DFT results

monoclinic CaCoSi2O6 (C2/c, no. 15), at 600 K by r²SCAN+U -> 50% quantile of the κL-weighted phonon frequency distribution for a 100 nm grain size 112 cm-1, 90% quantile of the κL-weighted phonon frequency distribution for a 100 nm grain size 476 cm-1
monoclinic Rb2SrP2O6 (C2/m, no. 12), at 300 K by DFT (r2SCAN) -> 50% quantile of the κL-weighted phonon frequency distribution for a 100 nm grain size 77 cm-1, 90% quantile of the κL-weighted phonon frequency distribution for a 100 nm grain size 517 cm-1
tetragonal ordered Ba0.8Sr0.2F2 (I4/m, no. 87), at 300 K by DFT (r2SCAN) -> 50% quantile of the κL-weighted phonon frequency distribution for a 100 nm grain size 59 cm-1, 90% quantile of the κL-weighted phonon frequency distribution for a 100 nm grain size 144 cm-1
monoclinic Ba6Te3Se2S (C2/m, no. 12), at 300 K by r²SCAN+rVV10 -> 50% quantile of the κL-weighted phonon frequency distribution for a 100 nm grain size 48 cm-1, 90% quantile of the κL-weighted phonon frequency distribution for a 100 nm grain size 86 cm-1
Ga2TeS2 (I41md), at 300 K by r²SCAN+rVV10 -> 50% quantile of the κL-weighted phonon frequency distribution for a 100 nm grain size 46 cm-1, 90% quantile of the κL-weighted phonon frequency distribution for a 100 nm grain size 159 cm-1
Sr2SbH (P4/nmm), at 300 K by r²SCAN+rVV10 -> 50% quantile of the κL-weighted phonon frequency distribution for a 100 nm grain size 74 cm-1, 90% quantile of the κL-weighted phonon frequency distribution for a 100 nm grain size 127 cm-1
tetragonal Ca2SiB2O7 (P-421m, no. 113), at 300 K by DFT (r2SCAN) -> 50% quantile of the κL-weighted phonon frequency distribution for a 100 nm grain size 124 cm-1, 90% quantile of the κL-weighted phonon frequency distribution for a 100 nm grain size 326 cm-1
cubic lanthanum palladium oxide (La2Pd2O7) (Fd-3m, no. 227), at 600 K by DFT (r2SCAN) -> 50% quantile of the κL-weighted phonon frequency distribution for a 100 nm grain size 81 cm-1, 90% quantile of the κL-weighted phonon frequency distribution for a 100 nm grain size 248 cm-1
tetragonal silver lanthanum molybdate (I-4, no. 82), at 600 K by DFT (r2SCAN) -> 50% quantile of the κL-weighted phonon frequency distribution for a 100 nm grain size 52 cm-1, 90% quantile of the κL-weighted phonon frequency distribution for a 100 nm grain size 375 cm-1
trigonal BaRuSbO6 (P312, no. 149), at 600 K by DFT (r2SCAN) -> 50% quantile of the κL-weighted phonon frequency distribution for a 100 nm grain size 75 cm-1, 90% quantile of the κL-weighted phonon frequency distribution for a 100 nm grain size 275 cm-1
triclinic SrGe2O5 (P-1, no. 2), at 600 K by DFT (r2SCAN) -> 50% quantile of the κL-weighted phonon frequency distribution for a 100 nm grain size 83 cm-1, 90% quantile of the κL-weighted phonon frequency distribution for a 100 nm grain size 365 cm-1
ZnSiF6 (R-3), at 300 K by DFT (r2SCAN) -> 50% quantile of the κL-weighted phonon frequency distribution for a 100 nm grain size 74 cm-1, 90% quantile of the κL-weighted phonon frequency distribution for a 100 nm grain size 230 cm-1